Simulation summary

crystal	symmetry	case	measured	method	remark	maximum zone-center phonon frequency (no LO-TO splitting) [cm^-1]
K2CuIrH6	P-3m1	+0.5% biaxial strain in the (0001) plane	-	r2SCAN meta-GGA	without LO-TO splitting	1969
In1 N1 Sc2 Y1	P4/mmm	-0.75% uniaxial strain parallel to [110]	-	DFT (PBEsol)	without LO-TO splitting	480
CH4	C2/c	at 4 GPa	-	rVV10	without LO-TO splitting	3127
YNbO4	P2/c	-2.4% uniaxial strain along [100]	unstrained YNbO4 (M fergusonite (monoclinic), C2/c): highest zone-centre phonon = 832 cm⁻¹ (Raman-active modes only, Raman spectroscopy)	DFT (PBEsol)	without LO-TO splitting	803
Ag3 Na3 Sb2	R-3m	+2% uniaxial strain parallel to [0001]	-	HSE06 hybrid DFT	without LO-TO splitting	214
Cd5STe4	I-4m2	-	-	DFT (PBEsol)	without LO-TO splitting	231
Ag4 In1 Sn1	P4/mmm	-	-	DFT (PBEsol)	without LO-TO splitting	145
In2 La2 S1 Se5	Cm	-	-	r2SCAN+D3(BJ)	without LO-TO splitting	260